Calculated properties

Within LC-ωPBE-D3(BJ)/SMD//B3LYP-D4 with no outer waters, the formation of [Pb(C3H4N2)(H2O)3]²⁺ from [Pb(H2O)6]²⁺ and C3H4N2 with release of 3 H2O in aqueous solution (ligand, in any protonation state: imidazole) (remark: the same calculation in ωB97M-V/SMD missed its lab check; the method's mean absolute error on like measurements is 8.8 log units) is found to have a log10 of the association constant at 25 °C of 5.5.

the solution-phase equilibrium C2H4NO2⁻ + [Zn(H2O)6]²⁺ ⇌ [Zn(C2H4NO2)(H2O)4]⁺ + 2 H2O (solvent: water) (ligand, in any protonation state: acetohydroxamate) was studied in ωB97M-V/C-PCM//B3LYP-D4 with no outer waters (remark: the same calculation in ωB97M-V/SMD missed its lab check), where its log10 of the association constant at 25 °C equals 21.7.

Within PBE0-D3(BJ)/SMD//B3LYP-D4 with 12 explicit outer waters, [Ir(H2O)6]³⁺(aq) + NH3(aq) ⇌ [Ir(NH3)(H2O)5]³⁺(aq) + H2O (remark: the same calculation in ωB97M-V/SMD missed its lab check; the method's mean absolute error on like measurements is 2.2 log units) is found to have a log10 of the association constant at 25 °C of 12.8.

Within r²SCAN-D4/SMD//B3LYP-D4 with no outer waters, the reaction [CrCl(H2O)5]²⁺(aq) + Cl⁻(aq) ⇌ [CrCl2(H2O)4]⁺(aq) + H2O (remark: the same calculation in ωB97M-V/SMD missed its lab check; the method's mean absolute error on like measurements is 8.8 log units) is found to have a log10 of the association constant at 25 °C of 11.2.

the aqueous equilibrium [Mg(H2O)6]²⁺ + C6H5O7³⁻ ⇌ [Mg(C6H5O7)(H2O)3]⁻ + 3 H2O (ligand, in any protonation state: citrate) was studied in ωB97M-V/SMD//B3LYP-D4 with no outer waters (remark: this method missed its lab check; the method's mean absolute error on like measurements is 8.1 log units), where its log10 of the association constant at 25 °C equals 17.5 and its standard Gibbs free energy change for the reaction at 25 °C equals -100.1 kJ mol⁻¹.

Within r²SCAN-D4/SMD//B3LYP-D4 with no outer waters, [Ga(H2O)6]³⁺(aq) + C3H3NS(aq) ⇌ [Ga(C3H3NS)(H2O)5]³⁺(aq) + H2O (ligand, in any protonation state: thiazole) (remark: the same calculation in ωB97M-V/SMD missed its lab check; the method's mean absolute error on like measurements is 8.8 log units) is found to have a log10 of the association constant at 25 °C of 1.5.

[In(H2O)6]³⁺(aq) + C3H10N2(aq) ⇌ [In(C3H11N2)(OH)(H2O)4]³⁺(aq) + H2O (ligand, in any protonation state: 1,3-diaminopropane) was studied in ωB97M-V/C-PCM//B3LYP-D4 with no outer waters (remark: the same calculation in ωB97M-V/SMD missed its lab check), where its log10 of the association constant at 25 °C equals 21.1.

Within r²SCAN-D4/SMD//B3LYP-D4 with no outer waters, the aqueous equilibrium [Fe(H2O)6]²⁺ + C6H4N3⁻ ⇌ [Fe(C6H4N3)(H2O)5]⁺ + H2O (ligand, in any protonation state: benzotriazole) (remark: the same calculation in ωB97M-V/SMD missed its lab check; the method's mean absolute error on like measurements is 8.8 log units) is found to have a log10 of the association constant at 25 °C of 7.7.

Within ωB97M-V/SMD//B3LYP-D4 with no outer waters, the reaction [Co(H2O)6]²⁺ + C2F3O2⁻ ⇌ [Co(C2F3O2)(H2O)5]⁺ + H2O in aqueous solution (ligand, in any protonation state: trifluoroacetate) (remark: this method missed its lab check; the method's mean absolute error on like measurements is 8.1 log units) is found to have a log10 of the association constant at 25 °C of 2.5 and a standard Gibbs free energy change for the reaction at 25 °C of -14.0 kJ mol⁻¹.

Within LC-ωPBE-D3(BJ)/SMD//B3LYP-D4 with no outer waters, [Mn(H2O)6]³⁺(aq) + F⁻(aq) ⇌ [MnF(H2O)5]²⁺(aq) + H2O (remark: the same calculation in ωB97M-V/SMD missed its lab check; the method's mean absolute error on like measurements is 8.8 log units) is found to have a log10 of the association constant at 25 °C of 28.6.

Within ωB97M-V/SMD//B3LYP-D4 with no outer waters, the reaction [Co(H2O)6]²⁺(aq) + I⁻(aq) ⇌ [CoI(H2O)5]⁺(aq) + H2O (remark: this method missed its lab check; the method's mean absolute error on like measurements is 8.1 log units) is found to have a log10 of the association constant at 25 °C of 3.2 and a standard Gibbs free energy change for the reaction at 25 °C of -18.3 kJ mol⁻¹.

Within ωB97M-V/SMD//B3LYP-D4 with 12 explicit outer waters, the reaction [Fe(H2O)6]²⁺(aq) + Cl⁻(aq) ⇌ [FeCl(H2O)5]⁺(aq) + H2O (remark: this method missed its lab check; the method's mean absolute error on like measurements is 1.8 log units) is found to have a log10 of the association constant at 25 °C of -0.9 and a standard Gibbs free energy change for the reaction at 25 °C of 5.4 kJ mol⁻¹.

C5H5N binding to [Zn(H2O)6]²⁺ in water (giving [Zn(C5H5N)(H2O)5]²⁺ + H2O) (ligand, in any protonation state: pyridine) was studied in DLPNO-CCSD(T)/CBS//B3LYP-D4 plus ωB97M-V/SMD solvation with no outer waters (remark: the same calculation in ωB97M-V/SMD missed its lab check; the method's mean absolute error on like measurements is 9.5 log units), where its log10 of the association constant at 25 °C equals 2.0.

Within LC-ωPBE-D3(BJ)/SMD//B3LYP-D4 with no outer waters, the solution-phase equilibrium C2H4NO2⁻ + [Pd(H2O)4]²⁺ ⇌ [Pd(C2H4NO2)(H2O)2]⁺ + 2 H2O (solvent: water) (ligand, in any protonation state: glycinate) (remark: the same calculation in ωB97M-V/SMD missed its lab check; the method's mean absolute error on like measurements is 8.8 log units; a structure keeps a stray imaginary mode) is found to have a log10 of the association constant at 25 °C of 29.7.

Within ωB97M-V/SMD//B3LYP-D4 with no outer waters, the formation of [Sn(NH3)4]²⁺ from [Sn(NH3)3(H2O)2]²⁺ and NH3 with release of 2 H2O in aqueous solution (remark: this method missed its lab check; the method's mean absolute error on like measurements is 8.1 log units) is found to have a log10 of the association constant at 25 °C of 2.7 and a standard Gibbs free energy change for the reaction at 25 °C of -15.2 kJ mol⁻¹.

Within LC-ωPBE-D3(BJ)/SMD//B3LYP-D4 with no outer waters, [Ga(H2O)6]³⁺(aq) + CH4N2S(aq) ⇌ [Ga(CH4N2S)(H2O)5]³⁺(aq) + H2O (ligand, in any protonation state: thiourea) (remark: the same calculation in ωB97M-V/SMD missed its lab check; the method's mean absolute error on like measurements is 8.8 log units) is found to have a log10 of the association constant at 25 °C of 0.4.

Within PBE0-D3(BJ)/SMD//B3LYP-D4 with no outer waters, the formation of [Fe(C2H4N4)(OH)(H2O)4]²⁺ from [Fe(H2O)6]³⁺ and C2H3N4⁻ in aqueous solution with release of H2O (ligand, in any protonation state: 3-amino-1,2,4-triazole) (remark: the same calculation in ωB97M-V/SMD missed its lab check; the method's mean absolute error on like measurements is 8.8 log units) is found to have a log10 of the association constant at 25 °C of 29.6.

the aqueous equilibrium [Ru(C2H8N2)(H2O)4]³⁺ + C2H8N2 ⇌ [Ru(C2H8N2)2(H2O)2]³⁺ + 2 H2O (ligand, in any protonation state: ethylenediamine) was studied in r²SCAN-D4/SMD//B3LYP-D4 with 12 explicit outer waters (remark: the same calculation in ωB97M-V/SMD missed its lab check; the method's mean absolute error on like measurements is 1.9 log units; a structure keeps a stray imaginary mode), where its log10 of the association constant at 25 °C equals 14.9.

Within r²SCAN-D4/SMD//B3LYP-D4 with no outer waters, the aqueous equilibrium [Ag(S2O3)(H2O)]⁻ + S2O3²⁻ ⇌ [Ag(S2O3)2]³⁻ + H2O (ligand, in any protonation state: thiosulfate) (remark: the same calculation in ωB97M-V/SMD missed its lab check; the method's mean absolute error on like measurements is 8.8 log units) is found to have a log10 of the association constant at 25 °C of 13.1.

the aqueous equilibrium [Pd(H2O)4]²⁺ + C2O4²⁻ ⇌ [Pd(C2O4)(H2O)2] + 2 H2O (ligand, in any protonation state: oxalate) was studied in r²SCAN-D4/SMD//B3LYP-D4 with 12 explicit outer waters (remark: the same calculation in ωB97M-V/SMD missed its lab check; the method's mean absolute error on like measurements is 1.9 log units; a structure keeps a stray imaginary mode), where its log10 of the association constant at 25 °C equals 11.3.

Within ωB97M-V/SMD//B3LYP-D4 with 12 explicit outer waters, the aqueous equilibrium [GeF5(H2O)]⁻ + F⁻ ⇌ [GeF6]²⁻ + H2O (remark: this method missed its lab check; the method's mean absolute error on like measurements is 1.8 log units) is found to have a log10 of the association constant at 25 °C of 3.3 and a standard Gibbs free energy change for the reaction at 25 °C of -18.7 kJ mol⁻¹.

Within ωB97M-V/SMD//B3LYP-D4 with 12 explicit outer waters, [Au(H2O)4]³⁺(aq) + C3H4N2(aq) ⇌ [Au(C3H4N2)(H2O)3]³⁺(aq) + H2O (ligand, in any protonation state: imidazole) (remark: this method missed its lab check; the method's mean absolute error on like measurements is 1.8 log units) is found to have a log10 of the association constant at 25 °C of 13.2 and a standard Gibbs free energy change for the reaction at 25 °C of -75.6 kJ mol⁻¹.

Within PBE0-D3(BJ)/SMD//B3LYP-D4 with no outer waters, N2H4 binding to [Co(H2O)6]²⁺ in water (giving [Co(N2H4)(H2O)5]²⁺ + H2O) (ligand, in any protonation state: hydrazine) (remark: the same calculation in ωB97M-V/SMD missed its lab check; the method's mean absolute error on like measurements is 8.8 log units) is found to have a log10 of the association constant at 25 °C of 5.5.

the aqueous equilibrium [Ga(C2O4)(H2O)4]⁺ + C2O4²⁻ ⇌ [Ga(C2O4)2(H2O)2]⁻ + 2 H2O (ligand, in any protonation state: oxalate) was studied in ωB97M-V/C-PCM//B3LYP-D4 with no outer waters (remark: the same calculation in ωB97M-V/SMD missed its lab check), where its log10 of the association constant at 25 °C equals 30.4.